Relaxed structures from a DFT study of these cases:
- interstitial N in Ni2Al3 (P-3m1)
- a neutral Al vacancy in Ni2Al3 (P-3m1); the lowest of the inequivalent Al sites
- N trapped at a vacancy of Al in Ni2Al3 (P-3m1); the lowest of the inequivalent Al sites
- a neutral Ni vacancy in Ni2Al3 (P-3m1)
- N trapped at a vacancy of Ni in Ni2Al3 (P-3m1)
- N migration by the interstitial mechanism in Ni2Al3 (P-3m1)

They can include metastable forms, forms that only their symmetry keeps from distorting, and reference structures, such as a clean host or a free molecule. Many lattices were held, and may come from another functional. Learned potentials proposed many of the starting structures, and made any amorphous part.

A supercell (53 Al, 1 N and 36 Ni atoms), relaxed in r2SCAN:
90
Lattice="-6.0015 3.465 -9.7319 -6.0015 -3.465 9.7319 0 6.93 9.7319" pbc="T T T"
Al -6.02 3.474 -4.895
Ni -8.014 2.31 -4.153
Ni -4.077 2.346 -4.213
Ni -6 5.776 -4.146
Al -10.005 1.155 -3.155
Al -6.049 1.163 -3.159
Al -8.004 4.619 -3.153
Al -4.007 4.598 -3.153
Al -6.024 8.091 -3.153
Al -3.95 2.2 -1.805
Al -8.023 2.314 -1.708
Al -5.991 5.782 -1.717
Ni -9.999 1.157 -0.711
Ni -6.045 1.17 -0.709
Ni -7.999 4.622 -0.716
Ni -3.982 4.586 -0.728
Ni -6.022 8.119 -0.728
Ni -1.84 1.248 -0.531
Al -9.997 3.469 0.025
Al -5.996 3.461 -0.018
Al -4.011 6.925 -0.024
Al -11.958 -0.008 0.086
Ni -7.994 2.312 0.722
Ni -4.003 2.316 0.708
Ni -6.004 5.774 0.703
Al -5.981 1.141 1.701
Al -9.984 1.171 1.722
Al -8.005 4.618 1.714
Al -4.007 4.639 1.706
Al -5.988 8.071 1.707
Al -2.018 1.145 1.778
Al -7.993 2.302 3.159
Al -4.015 2.32 3.158
Al -5.999 5.776 3.155
Ni -6.013 1.149 4.146
Ni -4.009 4.625 4.142
Ni -6.001 8.076 4.142
Ni -9.99 1.156 4.154
Ni -2.009 1.15 4.163
Ni -7.999 4.621 4.152
Al -2.002 3.445 4.836
Al -4.004 -0.002 4.85
Al -10.001 3.466 4.872
Al -6.005 3.461 4.865
Al -8.007 6.928 4.864
Al -3.975 6.945 4.95
Al -8.005 -0.049 4.961
Ni -2.007 5.692 5.519
Ni -5.962 -1.132 5.575
Ni -8.002 2.302 5.576
Ni -4.007 2.3 5.579
Ni -10.009 5.779 5.576
Ni -6.001 5.775 5.58
Al -6.002 1.153 6.577
Al -8.012 4.614 6.574
Al -4.018 4.575 6.573
Al -2.069 5.873 7.928
Al -5.985 -1.145 8.008
Al -8.001 2.306 8.018
Al -4.008 2.289 8.024
Al -10.005 5.778 8.018
Al -6.022 5.763 8.009
N -3.005 7.505 7.956
Ni -5.998 1.157 9.021
Ni -8.012 4.614 9.012
Ni -4.009 4.574 9.023
Al -3.998 6.931 9.583
Al -6.005 3.465 9.736
Al -2.001 3.472 9.715
Al -8.004 6.927 9.736
Al -7.986 0.044 9.819
Ni -7.998 2.331 10.45
Ni -9.983 5.768 10.45
Ni -5.991 5.781 10.43
Ni -1.995 5.77 10.44
Ni -5.979 -1.142 10.476
Ni -3.995 2.316 10.454
Al -7.996 4.624 11.444
Al -4.002 4.645 11.433
Al -5.978 1.163 11.454
Al -5.986 -1.146 12.897
Al -8 2.324 12.874
Al -4.003 2.322 12.891
Al -9.989 5.77 12.874
Al -6.02 5.765 12.891
Al -1.999 5.759 12.891
Ni -5.994 1.166 13.886
Ni -8.009 4.616 13.903
Ni -4.012 4.613 13.877
Al -6.046 3.487 14.693

A supercell (53 Al, 1 N and 36 Ni atoms), relaxed in r2SCAN:
90
Lattice="-6.0015 3.465 -9.7319 -6.0015 -3.465 9.7319 0 6.93 9.7319" pbc="T T T"
Al -5.978 3.45 -9.682
Al -6.045 3.494 -4.933
Ni -8.002 2.308 -4.157
Ni -4.168 2.351 -4.219
Ni -6.024 5.798 -4.156
Al -9.988 1.155 -3.158
Al -6.017 1.155 -3.158
Al -8.003 4.624 -3.162
Al -6.004 8.093 -3.159
Al -4.109 4.673 -3.147
Al -3.929 2.311 -1.789
Al -8.002 2.311 -1.717
Al -6.037 5.807 -1.698
Ni -10.026 1.155 -0.725
Ni -5.979 1.156 -0.725
Ni -8.002 4.626 -0.713
Ni -4.05 4.651 -0.699
Ni -6.004 8.089 -0.713
Ni -1.999 1.017 -0.608
Al -4.024 -0.014 0.049
Al -6.005 3.466 -0.007
Al -8.002 6.939 0.034
Al -4.003 6.935 0.004
Ni -8.002 2.306 0.704
Ni -4.015 2.323 0.706
Ni -6.006 5.774 0.727
Al -9.985 1.147 1.711
Al -6.02 1.147 1.711
Al -2.001 1.207 1.736
Al -8.002 4.607 1.721
Al -3.978 4.615 1.707
Al -6.001 8.079 1.716
Al -8.002 2.272 3.172
Al -4.038 2.315 3.156
Al -5.997 5.773 3.159
Ni -2.001 1.185 4.139
Ni -4.012 4.636 4.145
Ni -6.013 8.072 4.141
Ni -9.96 1.119 4.16
Ni -6.045 1.12 4.159
Ni -8.002 4.596 4.158
Al -3.959 0.029 4.798
Al -2 3.483 4.826
Al -9.991 3.444 4.865
Al -6.013 3.444 4.865
Al -8.002 6.917 4.862
Al -3.962 6.967 4.952
Ni -5.835 -1.114 5.513
Ni -8.002 2.19 5.609
Ni -3.978 2.333 5.576
Ni -2.001 5.725 5.571
Ni -10.005 5.768 5.574
Ni -5.999 5.768 5.574
Al -8.002 -0.415 5.92
Al -5.895 1.208 6.585
Al -8.002 4.602 6.569
Al -3.998 4.628 6.573
N -8.002 -1.058 7.811
Al -6.073 -1.154 7.943
Al -8.002 2.317 8.013
Al -3.966 2.342 8.034
Al -10.003 5.768 8.014
Al -6.002 5.768 8.014
Al -2 5.785 7.99
Ni -5.953 1.186 9.033
Ni -8.002 4.625 9.01
Ni -3.998 4.624 9.018
Al -8.002 -0.012 9.54
Al -3.998 0.001 9.726
Al -6 3.47 9.737
Al -8.002 6.935 9.704
Ni -5.988 -1.143 10.438
Ni -8.002 2.298 10.431
Ni -9.991 5.767 10.447
Ni -6.013 5.767 10.446
Ni -2 5.784 10.446
Ni -3.996 2.309 10.459
Al -6.024 1.15 11.439
Al -8.002 4.621 11.445
Al -4.001 4.614 11.448
Al -5.965 -1.15 12.888
Al -4.005 2.308 12.89
Al -8.002 2.356 12.899
Al -9.976 5.773 12.883
Al -6.028 5.773 12.883
Al -2.001 5.769 12.874
Ni -5.991 1.171 13.877
Ni -3.989 4.607 13.873
Ni -8.002 4.687 13.937
Al -6.041 3.502 14.684

A supercell (53 Al, 1 N and 36 Ni atoms), relaxed in r2SCAN:
90
Lattice="-6.0015 3.465 -9.7319 -6.0015 -3.465 9.7319 0 6.93 9.7319" pbc="T T T"
Al -6.01 3.471 -4.956
Ni -8.002 2.313 -4.174
Ni -6.004 5.774 -4.174
Ni -4.106 2.37 -4.127
Ni -2.002 1.157 -3.166
Al -8.004 4.62 -3.18
Al -9.952 1.186 -3.148
Al -6.053 1.186 -3.148
Al -4.053 4.648 -3.148
Al -6.003 8.026 -3.148
Al -3.887 2.244 -1.756
Al -8.002 2.34 -1.704
Al -6.029 5.76 -1.704
Ni -10.014 1.166 -0.72
Ni -5.991 1.167 -0.72
Ni -8.003 4.62 -0.713
Ni -4.006 4.605 -0.72
Ni -6.017 8.089 -0.72
Ni -2.001 1.155 -0.632
Al -3.997 0.002 0.008
Al -0.004 0.002 0.008
Al -5.993 3.46 0.019
Al -2.001 3.46 0.008
Ni -8.002 2.304 0.712
Ni -4.01 2.315 0.714
Ni -5.997 5.779 0.712
Al -9.989 1.088 1.719
Al -6.016 1.087 1.72
Al -2.001 1.155 1.735
Al -8.003 4.62 1.713
Al -3.95 4.666 1.719
Al -5.937 8.106 1.719
Al -4.04 2.331 3.141
Al -8.003 2.274 3.152
Al -5.97 5.794 3.153
Ni -2.001 1.155 4.138
Ni -8.003 4.619 4.126
Ni -9.937 1.085 4.153
Ni -6.068 1.085 4.152
Ni -3.974 4.712 4.152
Ni -5.91 8.063 4.153
Al -3.994 0.004 4.771
Al -10.011 3.46 4.828
Al -5.994 3.46 4.829
Al -2.001 3.456 4.771
Al -8.003 6.939 4.828
Al -8.002 -0.113 5.217
Al -3.904 6.986 5.218
Ni -5.897 -1.095 5.605
Ni -8.003 2.3 5.567
Ni -3.999 2.309 5.557
Ni -2 5.654 5.605
Ni -10.012 5.78 5.567
Ni -5.994 5.78 5.568
Al -8.003 4.62 6.514
Al -5.95 1.183 6.584
Al -4 4.561 6.584
Al -6.117 -1.221 7.976
Al -8.002 2.28 7.977
Al -3.975 2.295 8.028
Al -10.028 5.79 7.977
Al -5.977 5.79 7.978
Al -2.001 5.908 7.976
Ni -8.002 4.62 8.866
Ni -5.998 1.14 9.011
Ni -3.986 4.624 9.012
Al -5.988 3.457 9.649
Al -4.011 -0.005 9.75
Al -10.017 3.457 9.651
Al -2.001 3.476 9.75
Al -8.002 6.946 9.655
Ni -5.993 -1.15 10.446
Ni -8.002 2.307 10.39
Ni -4.007 2.313 10.444
Ni -10.005 5.777 10.389
Ni -5.999 5.777 10.39
Ni -2 5.765 10.446
Al -8.002 4.619 11.114
Al -6.053 1.201 11.451
Al -4.067 4.641 11.452
Al -5.964 -1.134 12.873
Al -4.033 2.327 12.884
Al -8.003 2.616 12.931
N -8.004 4.619 12.927
Al -9.739 5.623 12.929
Al -6.268 5.622 12.931
Al -2.001 5.732 12.873
Ni -6.029 1.247 13.884
Ni -4.095 4.598 13.884
Al -6.1 3.522 14.95

A supercell (54 Al, 1 N and 35 Ni atoms), relaxed in r2SCAN:
90
Lattice="-6.0015 3.465 -9.7319 -6.0015 -3.465 9.7319 0 6.93 9.7319" pbc="T T T"
Al -5.994 3.46 -9.72
Al -5.991 3.459 -5.074
Ni -7.921 2.318 -4.149
Ni -5.968 5.7 -4.149
Al -5.746 1.303 -3.193
Al -2.256 1.303 -3.193
N -4.001 2.311 -3.197
Al -4.001 4.325 -3.193
Al -10.003 1.184 -3.144
Al -7.982 4.608 -3.149
Al -6.028 8.07 -3.144
Al -7.941 2.285 -1.721
Al -5.95 5.734 -1.721
Al -4.002 2.311 -1.388
Ni -10.003 1.16 -0.725
Ni -6.008 1.151 -0.664
Ni -1.995 1.152 -0.664
Ni -7.994 4.615 -0.715
Ni -4.002 4.627 -0.664
Ni -6.007 8.082 -0.725
Al -8.012 -0.005 0.012
Al -4.002 6.941 0.013
Al -4.002 -0.013 0.074
Al -6.013 3.471 0.075
Al -1.99 3.472 0.074
Ni -8.011 2.312 0.715
Ni -6.008 5.782 0.715
Ni -4.002 2.31 0.855
Al -6.019 1.145 1.748
Al -1.984 1.145 1.748
Al -10.003 1.151 1.702
Al -8.029 4.635 1.705
Al -4.001 4.64 1.748
Al -5.999 8.087 1.702
Al -4.001 2.31 3.206
Al -7.999 2.356 3.15
Al -6.04 5.749 3.15
Ni -10.003 1.212 4.107
Ni -6.051 8.056 4.108
Ni -5.987 1.163 4.162
Ni -2.015 1.163 4.162
Ni -8.002 4.619 4.172
Ni -4.001 4.603 4.162
Al -8.012 -0.006 4.658
Al -4.001 6.942 4.659
Al -4.001 -0.014 4.906
Al -10.003 3.466 4.929
Al -6.014 3.472 4.905
Al -1.989 3.471 4.906
Al -8.003 6.929 4.929
Ni -6.083 -1.147 5.583
Ni -8.036 2.235 5.583
Ni -4.002 2.31 5.603
Ni -10.003 5.775 5.59
Ni -5.954 5.841 5.583
Ni -2.049 5.841 5.583
Al -6.022 1.143 6.583
Al -7.977 4.605 6.588
Al -4.001 4.642 6.583
Al -6.064 -1.179 8.011
Al -8.055 2.269 8.011
Al -4.001 2.31 8.017
Al -10.003 5.775 8.016
Al -5.993 5.84 8.01
Al -2.011 5.84 8.011
Ni -6.01 1.15 9.017
Ni -7.998 4.617 9.007
Ni -4.001 4.629 9.017
Al -4.001 -0.003 9.693
Al -6.004 3.466 9.693
Al -1.998 3.466 9.693
Ni -5.993 -1.153 10.447
Ni -7.996 2.317 10.447
Ni -4.001 2.31 10.445
Ni -10.004 5.775 10.442
Ni -6.005 5.766 10.447
Ni -1.998 5.766 10.447
Al -5.975 1.17 11.436
Al -8.007 4.622 11.434
Al -4.001 4.589 11.436
Al -6.006 -1.109 12.882
Al -7.964 2.284 12.882
Al -4.001 2.31 12.908
Al -10.003 5.775 12.914
Al -5.96 5.754 12.882
Al -2.043 5.755 12.882
Ni -7.953 4.591 13.84
Ni -6.002 1.154 13.904
Ni -4.001 4.62 13.904
Al -6 3.464 14.661

A supercell (54 Al, 1 N and 35 Ni atoms), relaxed in r2SCAN:
90
Lattice="-6.0015 3.465 -9.7319 -6.0015 -3.465 9.7319 0 6.93 9.7319" pbc="T T T"
Al -5.979 3.457 -5.001
Ni -5.993 5.743 -4.157
Ni -7.933 2.317 -4.147
N -4.002 1.504 -3.256
Al -10.003 1.18 -3.151
Al -8.002 4.614 -3.159
Al -6.001 8.071 -3.162
Al -5.912 1.137 -3.139
Al -2.091 1.137 -3.139
Al -7.976 2.303 -1.714
Al -6.029 5.774 -1.709
Al -4.001 2.281 -1.591
Ni -4.002 4.585 -0.764
Ni -6.031 1.146 -0.669
Ni -1.973 1.146 -0.669
Ni -10.003 1.16 -0.72
Ni -8.002 4.618 -0.715
Ni -6.005 8.082 -0.723
Al -11.99 -0.005 0.013
Al -8.017 -0.005 0.013
Al -4.002 -0.007 0.042
Al -6.012 3.461 0.02
Al -1.992 3.461 0.02
Ni -8.012 2.311 0.716
Ni -5.997 5.772 0.706
Ni -4.002 2.306 0.755
Al -10.003 1.141 1.715
Al -6.012 1.159 1.734
Al -1.992 1.159 1.734
Al -8.007 4.63 1.706
Al -4.002 4.622 1.703
Al -5.991 8.09 1.698
Al -8.002 2.34 3.146
Al -5.985 5.781 3.149
Al -4.002 2.333 3.177
Ni -10.003 1.18 4.145
Ni -7.993 4.629 4.148
Ni -6.071 8.063 4.103
Ni -5.993 1.171 4.153
Ni -2.011 1.171 4.153
Ni -4.002 4.666 4.166
Al -8.027 -0.009 4.731
Al -10.003 3.492 4.828
Al -4.002 -0.006 4.889
Al -6.001 3.474 4.875
Al -2.002 3.474 4.875
Al -8.016 6.928 4.892
Al -4.002 7.129 5.009
Ni -6.072 -1.148 5.586
Ni -8.012 2.278 5.575
Ni -4.002 2.313 5.593
Ni -10.003 5.779 5.581
Ni -5.997 5.796 5.563
Ni -2.006 5.797 5.563
Al -6.003 1.149 6.573
Al -10.003 1.295 6.565
Al -8.003 4.606 6.57
Al -4.002 4.634 6.577
Al -6.029 -1.162 8.018
Al -7.975 2.309 8.023
Al -4.002 2.314 8.018
Al -10.003 5.779 8.016
Al -6.016 5.773 8.022
Al -1.987 5.773 8.021
Ni -6.003 1.153 9.017
Ni -7.999 4.616 9.01
Ni -4.001 4.633 9.013
Al -4.002 0.001 9.727
Al -10.003 3.456 9.707
Al -6.001 3.466 9.725
Al -2.002 3.467 9.725
Ni -5.993 -1.154 10.448
Ni -8.008 2.306 10.438
Ni -4.001 2.316 10.444
Ni -10.004 5.766 10.443
Ni -6.006 5.773 10.45
Ni -1.997 5.773 10.45
Al -5.997 1.165 11.438
Al -8.014 4.625 11.43
Al -4.001 4.606 11.438
Al -6.003 -1.125 12.878
Al -8.02 2.315 12.881
Al -4.001 2.313 12.887
Al -10.004 5.756 12.923
Al -5.967 5.782 12.882
Al -2.036 5.782 12.882
Ni -7.934 4.598 13.835
Ni -6.012 1.164 13.88
Ni -4.001 4.626 13.893
Al -5.988 3.463 14.624
